Calculated properties

According to r2SCAN+U, Cr5O12 [Pbcn] has an energy of formation of -1.82 eV/atom. In experiments on it, the formation enthalpy is -1.7613 eV/atom (298 K). At the HSE06 level, CsInCl2F2 [P4/mmm] shows an energy of formation of -2.20 eV/atom.